DFT results

| Formula | Symmetry | System | Method | Result |
|---|---|---|---|---|
| Co$_{4}$Pt | P2$_{1}$/m | - | r²SCAN+rVV10 | net magnetic moment μ 1.56 μB per atom |
| ZnMnGe2O6 | R3 | (0001) surface | r2SCAN | surface energy per unit area 0.69 J m⁻² |
| Cs2Pb2Te3 | C2/c | - | r²SCAN+rVV10 | shear modulus 7 GPa; modulus of elasticity 19 GPa |
| BaBe2N2 | I4/mcm | - | evGW0 | calculated energy band gap 2.90 eV |